First-principles data

Crystal  Symmetry  Case  Functional  Result
MgIr2  P63/mmc  -  Eliashberg theory (on r²SCAN's linear response, with PBEsol's spin-orbit correction)  coherence length without defects in r2SCAN, with any correction for spin-orbit coupling 134 nm; product of λ and the phonons' mean square energy in r2SCAN, with any correction for spin-orbit coupling 137 meV²; logarithmic mean energy of the phonons that couple in r2SCAN, with any correction for spin-orbit coupling 12.2 meV
HfTaN  P4/nmm  -  Eliashberg theory (on r²SCAN's linear response, with PBEsol's spin-orbit correction)  coherence length without defects in r2SCAN, with any correction for spin-orbit coupling 107 nm; product of λ and the phonons' mean square energy in r2SCAN, with any correction for spin-orbit coupling 577 meV²; logarithmic mean energy of the phonons that couple in r2SCAN, with any correction for spin-orbit coupling 18.9 meV
In2SbTe  P4/mmm  -  Eliashberg theory (on r²SCAN's linear response, with PBEsol's spin-orbit correction)  coherence length without defects in r2SCAN, with any correction for spin-orbit coupling 436 nm; product of λ and the phonons' mean square energy in r2SCAN, with any correction for spin-orbit coupling 67 meV²; logarithmic mean energy of the phonons that couple in r2SCAN, with any correction for spin-orbit coupling 9.2 meV
Ti3TaN  Pm  spin-orbit: if heavy  Eliashberg theory (on r²SCAN's linear response, with PBEsol's spin-orbit correction)  coherence length without defects in r2SCAN, with any correction for spin-orbit coupling 714 nm; product of λ and the phonons' mean square energy in r2SCAN, with any correction for spin-orbit coupling 295 meV²